Calculated properties

clean m-HfO2(001), surface O atom (bonded to 4 Hf; 2.8 Å below the adsorbate-free surface's top heavy atom) beside intact adsorbed CHF3, θ = 0.95 nm⁻² by r²SCAN+rVV10 (remark: the surface is metastable, as it has a lower form; a bond of the surface opens) => smallest bond length d(O–Hf) 2.03 angstrom, distance from O to its farthest bonded Hf neighbor 2.41 angstrom